Calculated properties

formula	space group	theory	remark	ΔE_f [eV per atom]	experiment
orthorhombic Nb2Si2CGe3	Cmm2	HSE06	doubtful: it includes the strain energy of another functional's geometry	0.29	-
rhombohedral LiRuO3	R-3m	PBEsol	-	-1.20	-
double perovskite Sr2CoNbO6	Fm-3m	PBEsol	-	-2.60	-
tetragonal NbZn2In	P4/mmm	PET-MAD-S 1.6 (machine-learned potential)	-	-0.16	-
trigonal RuCu2Al3	P-3m1	BEEF-vdW	-	-0.39	-
tetragonal ZrCuGe	P4/nmm	vdW-DF2	doubtful: it includes the strain energy of another functional's geometry	-0.31	-
cubic uranium dodecaboride	Fm-3m	r2SCAN+D3(BJ)	-	-0.28	formation enthalpy = -433.2 kJ/mol, or -0.3454 eV/atom (298 K)
orthorhombic V3Cr3Ge2	Pmm2	LDA	doubtful: it includes the strain energy of another functional's geometry	-0.30	-
Mg2Zn2SSe3	P-421m	HSE06	-	-1.16	-
tetragonal K2CdTiO4	I-4	vdW-DF-C09	doubtful: it includes the strain energy of another functional's geometry	-2.32	-
Ag2ZnI4	Aem2	r²SCAN	doubtful: it includes the strain energy of another functional's geometry	-0.58	-
LaNi4Ag	F-43m	RPA@r2SCAN	-	-0.16	-
Zr3B2	P4/mbm	r²SCAN	-	-0.49	-
orthorhombic ScCoC2	Amm2	WC	doubtful: it includes the strain energy of another functional's geometry	-0.41	-
tetragonal ordered GaTe0.5S0.5	P4/mmm	MACE-MPA-0 (machine-learned potential)	-	-0.26	-
CaO2	I41/amd	RPA@r2SCAN	-	-1.32	CaO2 (tetragonal, I4/mmm): formation enthalpy = -659 kJ/mol, or -2.28 eV/atom
trigonal LaAuZnAs2	P3m1	HSE06	-	-0.83	-
MnAu9Ni2	P4/mmm	PBEsol	-	0.04	-
orthorhombic Ba2LiAuIn4	Amm2	AM05	doubtful: it includes the strain energy of another functional's geometry	-0.46	-
orthorhombic Si2C3	Imma	HSE06+D3(BJ)	-	0.50	-
cadmium dolomite (CdMgC2O6)	-	r2SCAN+rVV10	doubtful: it includes the strain energy of another functional's geometry	-1.93	-
In2Al4PSb5	Cm	PET-OMat-S (machine-learned potential)	-	-0.16	-
orthorhombic Ca5Ga2N4	Cmce	PET-OMat-S (machine-learned potential)	-	-0.81	-
AuRhS2	P63/mmc	N12	-	-0.32	-
monoclinic Y2ScAlO6	C2/m	vdW-DF2	-	-3.78	-
Ta5Pb	Cmmm	HSE06	-	0.08	-
tetragonal TaRuCo2	I4/mmm	SevenNet-0 (machine-learned potential)	-	-0.18	-
monoclinic Nb4CoPt3Ge4	Pm	MACE-MPA-0 (machine-learned potential)	-	-0.56	-
PdZnIn4	P4/mmm	PBEsol	-	-0.20	-
monoclinic NbSn2PtTe8	P2/m	r2SCAN+D3(BJ)	-	-0.25	-
Hf2Mo3	R-3m	LDA	-	-0.11	-
cubic NbCu3	Fm-3m	PBEsol	-	0.09	-